Simulation summary

Compound  Theory  Remark  Gap slope with pressure [meV/GPa]  Theoretical gap slope with log volume [eV]  Theoretical least direct gap slope with log volume [eV]  Hydrostatic bulk modulus [GPa]
holmium stannate pyrochlore  r2SCAN meta-GGA  4f levels left out  36.0  -6.89  -6.89  192